DFT results

According to MS0, gallium(III) arsenate (GaAsO₄) in I4₁/amd, #141 (remark: doubtful) has a hole eff. mass (directional harmonic avg.) of 2.196 m_0. At the LDA level, Mg3 Se1 Te2 in I-4m2, #119 shows a hole eff. mass (directional harmonic avg.) of 0.452 m_0, a shear modulus (VRH average) of 13.51 GPa, a polycrystalline Young's modulus (Hill) of 36.75 GPa, an elastic tensor component C11 of 67.77 GPa and an elastic tensor component C12 of 28.07 GPa. At the TASK level, C3 Ge2 Ti1 in P6₃mc, #186 shows a hole eff. mass (directional harmonic avg.) of 0.519 m_0. According to r2SCAN, strontium magnesium sulfide (SrMg₄S₅) in C2/m, #12 has a hole eff. mass (directional harmonic avg.) of 0.554 m_0. At the PBEsol level, Cd1 Cl3 F1 Rb2 in Immm, #71 shows a hole eff. mass (directional harmonic avg.) of 1.046 m_0, a shear modulus (VRH average) of 10.24 GPa, a polycrystalline Young's modulus (Hill) of 27.19 GPa, a Poisson's ratio νH in the Hill approximation of 0.328, a polycrystalline longitudinal sound velocity of 3.336 km/s and a polycrystalline transverse sound velocity of 1.689 km/s. According to PBEsol, Zn4SSeTe2 in Cm has a hole eff. mass (directional harmonic avg.) of 0.189 m_0, a shear modulus (VRH average) of 26.75 GPa, a polycrystalline Young's modulus (Hill) of 69.57 GPa, a Poisson's ratio νH in the Hill approximation of 0.300 and a polycrystalline longitudinal sound velocity of 4.176 km/s. According to LDA, Ag2 Bi2 O2 S1 Se1 in P4mm, #99 has a hole eff. mass (directional harmonic avg.) of 0.406 m_0. At the vdW-DF-cx level, BaPtSe6 in P-1 shows a hole eff. mass (directional harmonic avg.) of 0.839 m_0. At the r2SCAN level, O2 S1 Sb1 Y1 in P3m1, #156 shows a hole eff. mass (directional harmonic avg.) of 0.554 m_0. At the PBEsol level, Al2 O1 S5 Si2 in Cm, #8 (remark: doubtful) shows a hole eff. mass (directional harmonic avg.) of 0.572 m_0. At the mBEEF level, cesium silver magnesium telluride (CsAgMgTe₂) in I-4m2, #119 (remark: doubtful) shows a hole eff. mass (directional harmonic avg.) of 0.582 m_0. According to r2SCAN, yttrium copper sulfide (YCuS₂) in P3m1, #156 has a hole eff. mass (directional harmonic avg.) of 0.544 m_0. At the PBEsol level, C1 In1 O1 Sc1 in P6₃mc, #186 shows a hole eff. mass (directional harmonic avg.) of 0.585 m_0, a shear modulus (VRH average) of 73.68 GPa, a polycrystalline Young's modulus (Hill) of 189.8 GPa, an elastic tensor component C11 of 275.1 GPa and an elastic tensor component C12 of 80.99 GPa. At the mTASK level, sodium actinium lead selenide (NaAcPb₂Se₄) in I4/mmm, #139 shows a hole eff. mass (directional harmonic avg.) of 0.184 m_0. At the MS1 level, Ca1 N2 Nb2 O4 Sr1 in I4mm, #107 shows a hole eff. mass (directional harmonic avg.) of 1.073 m_0. At the PBEsol level, Ag3 Cs4 Cu1 Po4 in I-42m, #121 (remark: doubtful: the gap is so narrow that the bands may be inverted) shows a hole eff. mass (directional harmonic avg.) of 0.397 m_0.